{"formula": "Ru(0001)-p(2×2)-O (θ = 1/4, hcp sites)", "case": "surface Ru atom (bonded to 9 Ru, and to Cl of the adsorbate; 1.2 Å below the adsorbate-free surface's top heavy atom) beside intact adsorbed GeCl4, surface concentration Γ = 0.99 nm⁻²", "xc": "r2SCAN ΔSCF on r2SCAN+rVV10 geometries", "remark": "its lab check passed, but had no case like this; at best metastable, as a reacted form is lower", "binding energy of the Ru 3d5/2 photoemission line (zero at the Fermi level, calibrated using one measured line) [eV]": 279.60, "ruthenium 3d5/2 core-electron binding energy shift (ΔCEBE) from the same level in the substrate [eV]": -0.40, "initial-state contribution to the substrate-referenced ruthenium 3d5/2 binding-energy shift [eV]": -0.36, "ΔBE_final(Ru 3d5/2) vs. substrate peak [eV]": -0.04}